## Zr$_2$Ge$_2$SbTe in P4mm
DFT-r2SCAN results
⟨γ⟩_Wulff: 0.76 J/m^2
surface area fraction of the dominant form on the equilibrium crystal shape: 48 %
flatness of the equilibrium crystal habit: 2.27
degree of elongation of the equilibrium particle shape: 1
Wadell sphericity of the Wulff polyhedron: 0.82
E$_{form}$ (5 nm NP): -0.603 eV per atom

## ScNi in Cmcm
DFT-r2SCAN results
⟨γ⟩_Wulff: 1.45 J/m^2
surface area fraction of the dominant form on the equilibrium crystal shape: 37 %
flatness of the equilibrium crystal habit: 1.08
degree of elongation of the equilibrium particle shape: 1.11
Wadell sphericity of the Wulff polyhedron: 0.92
E$_{form}$ (5 nm NP): -0.246 eV per atom

## WIr$_4$Pb in I4/mmm
DFT-r2SCAN results
⟨γ⟩_Wulff: 0.70 J/m^2
surface area fraction of the dominant form on the equilibrium crystal shape: 78 %
flatness of the equilibrium crystal habit: 7.34
degree of elongation of the equilibrium particle shape: 1
Wadell sphericity of the Wulff polyhedron: 0.53
E$_{form}$ (5 nm NP): 0.048 eV per atom

## RbY$_7$Te$_{20}$ in C222$_1$
r2SCAN+rVV10 results
⟨γ⟩_Wulff: 0.33 J/m^2
surface area fraction of the dominant form on the equilibrium crystal shape: 56 %

## ScAsS in P4/nmm
r2SCAN+rVV10 results
⟨γ⟩_Wulff: 0.81 J/m^2
surface area fraction of the dominant form on the equilibrium crystal shape: 40 %
flatness of the equilibrium crystal habit: 1
degree of elongation of the equilibrium particle shape: 1.05
Wadell sphericity of the Wulff polyhedron: 0.94
E$_{form}$ (5 nm NP): -1.442 eV per atom

## SnMoO$_4$ in P2$_1$3
DFT-r2SCAN results
⟨γ⟩_Wulff: 0.25 J/m^2
flatness of the equilibrium crystal habit: 1
degree of elongation of the equilibrium particle shape: 1
Wadell sphericity of the Wulff polyhedron: 0.95
E$_{form}$ (5 nm NP): -1.859 eV per atom

## CsHf$_2$Ti$_4$GaSi$_9$Te$_2$ in P-4m2
r2SCAN+rVV10 results
⟨γ⟩_Wulff: 0.58 J/m^2
surface area fraction of the dominant form on the equilibrium crystal shape: 74 %
flatness of the equilibrium crystal habit: 5.47
degree of elongation of the equilibrium particle shape: 1
Wadell sphericity of the Wulff polyhedron: 0.58
E$_{form}$ (5 nm NP): -0.540 eV per atom

## Sc$_2$AsTe in R-3m
DFT-r2SCAN results
⟨γ⟩_Wulff: 0.59 J/m^2
surface area fraction of the dominant form on the equilibrium crystal shape: 97 %
flatness of the equilibrium crystal habit: 1
degree of elongation of the equilibrium particle shape: 1.02
Wadell sphericity of the Wulff polyhedron: 0.81
E$_{form}$ (5 nm NP): -1.385 eV per atom

## tin in P6/mmm
r2SCAN+rVV10 results
⟨γ⟩_Wulff: 0.60 J/m^2
surface area fraction of the dominant form on the equilibrium crystal shape: 30 %
flatness of the equilibrium crystal habit: 1
degree of elongation of the equilibrium particle shape: 1.29
Wadell sphericity of the Wulff polyhedron: 0.96
E$_{form}$ (5 nm NP): 0.206 eV per atom
experiment: Sn (I41/amd): mean surface energy 0.673 J/m² (at melting point, in vacuum, zero creep)

## Mo2AlB2 in Pmmn
DFT-r2SCAN results
⟨γ⟩_Wulff: 2.29 J/m^2
surface area fraction of the dominant form on the equilibrium crystal shape: 48 %
flatness of the equilibrium crystal habit: 1.23
degree of elongation of the equilibrium particle shape: 1.03
Wadell sphericity of the Wulff polyhedron: 0.91
E$_{form}$ (5 nm NP): -0.286 eV per atom

## RbBO2 in R-3c
DFT-r2SCAN results
⟨γ⟩_Wulff: 0.32 J/m^2
surface area fraction of the dominant form on the equilibrium crystal shape: 45 %
flatness of the equilibrium crystal habit: 1.87
degree of elongation of the equilibrium particle shape: 1
Wadell sphericity of the Wulff polyhedron: 0.86
E$_{form}$ (5 nm NP): -2.395 eV per atom

## CsSc$_6$Zr$_3$Te$_{12}$ in P-62m
r2SCAN+rVV10 results
⟨γ⟩_Wulff: 0.39 J/m^2
surface area fraction of the dominant form on the equilibrium crystal shape: 59 %
flatness of the equilibrium crystal habit: 2.96
degree of elongation of the equilibrium particle shape: 1
Wadell sphericity of the Wulff polyhedron: 0.76
E$_{form}$ (5 nm NP): -1.177 eV per atom

## Ta$_3$MoC$_4$ in Pm-3m
DFT-r2SCAN results
⟨γ⟩_Wulff: 1.57 J/m^2
flatness of the equilibrium crystal habit: 1
degree of elongation of the equilibrium particle shape: 1
E$_{form}$ (5 nm NP): -0.311 eV per atom

## K$_4$LiIrSn$_9$ in I4mm
r2SCAN+rVV10 results
⟨γ⟩_Wulff: 0.20 J/m^2
flatness of the equilibrium crystal habit: 1
E$_{form}$ (5 nm NP): -0.207 eV per atom

## type-II clathrate silicon
DFT-r2SCAN results
⟨γ⟩_Wulff: 1.17 J/m^2
surface area fraction of the dominant form on the equilibrium crystal shape: 34 %
flatness of the equilibrium crystal habit: 1
degree of elongation of the equilibrium particle shape: 1
Wadell sphericity of the Wulff polyhedron: 0.98
E$_{form}$ (5 nm NP): 0.292 eV per atom
experiment: Si (phase not stated): surface energy 1.8 J/m² (single crystal, 77 K, fracture surface energy, in liquid N2, cleavage fracture)

## Sr4TiO6 in I4/mmm
DFT-r2SCAN results
⟨γ⟩_Wulff: 0.77 J/m^2
surface area fraction of the dominant form on the equilibrium crystal shape: 50 %
flatness of the equilibrium crystal habit: 1.07
degree of elongation of the equilibrium particle shape: 1
Wadell sphericity of the Wulff polyhedron: 0.84
E$_{form}$ (5 nm NP): -3.097 eV per atom

## HfCoRuGa in F-43m
DFT-r2SCAN results
⟨γ⟩_Wulff: 2.42 J/m^2
flatness of the equilibrium crystal habit: 1
degree of elongation of the equilibrium particle shape: 1
Wadell sphericity of the Wulff polyhedron: 0.95
E$_{form}$ (5 nm NP): -0.267 eV per atom

## CuIr$_8$O$_{18}$ in P2/m
DFT-r2SCAN results
⟨γ⟩_Wulff: 1.24 J/m^2
surface area fraction of the dominant form on the equilibrium crystal shape: 42 %
flatness of the equilibrium crystal habit: 1.58
degree of elongation of the equilibrium particle shape: 1.24
Wadell sphericity of the Wulff polyhedron: 0.86
E$_{form}$ (5 nm NP): -0.745 eV per atom

## Na$_3$Si$_2$B$_6$ in P-3m1
DFT-r2SCAN results
⟨γ⟩_Wulff: 0.64 J/m^2
surface area fraction of the dominant form on the equilibrium crystal shape: 70 %
flatness of the equilibrium crystal habit: 4.24
degree of elongation of the equilibrium particle shape: 1
Wadell sphericity of the Wulff polyhedron: 0.64
E$_{form}$ (5 nm NP): -0.010 eV per atom

## rock-salt scandium bismuthide in Fm-3m
r2SCAN+rVV10 results
⟨γ⟩_Wulff: 0.68 J/m^2
surface area fraction of the dominant form on the equilibrium crystal shape: 100 %
flatness of the equilibrium crystal habit: 1
degree of elongation of the equilibrium particle shape: 1
Wadell sphericity of the Wulff polyhedron: 0.81
E$_{form}$ (5 nm NP): -0.687 eV per atom

## Cu$_3$In$_5$As$_2$Se$_6$ in I-43m
r2SCAN+rVV10 results
⟨γ⟩_Wulff: 0.57 J/m^2
surface area fraction of the dominant form on the equilibrium crystal shape: 100 %
flatness of the equilibrium crystal habit: 1
degree of elongation of the equilibrium particle shape: 1
Wadell sphericity of the Wulff polyhedron: 0.90
E$_{form}$ (5 nm NP): -0.368 eV per atom

## niobium pentoxide in P2$_1$/c
DFT-r2SCAN results
⟨γ⟩_Wulff: 0.73 J/m^2
surface area fraction of the dominant form on the equilibrium crystal shape: 45 %
flatness of the equilibrium crystal habit: 1.1
degree of elongation of the equilibrium particle shape: 1.04
Wadell sphericity of the Wulff polyhedron: 0.85
E$_{form}$ (5 nm NP): -2.770 eV per atom

## tantalum disilicide in Fddd
DFT-r2SCAN results
⟨γ⟩_Wulff: 1.92 J/m^2
surface area fraction of the dominant form on the equilibrium crystal shape: 41 %
flatness of the equilibrium crystal habit: 1.09
degree of elongation of the equilibrium particle shape: 1
Wadell sphericity of the Wulff polyhedron: 0.95
E$_{form}$ (5 nm NP): -0.206 eV per atom

## W3SbSe5 in Cm
r2SCAN+rVV10 results
⟨γ⟩_Wulff: 0.48 J/m^2
surface area fraction of the dominant form on the equilibrium crystal shape: 66 %
flatness of the equilibrium crystal habit: 4.33
degree of elongation of the equilibrium particle shape: 1.08
E$_{form}$ (5 nm NP): -0.266 eV per atom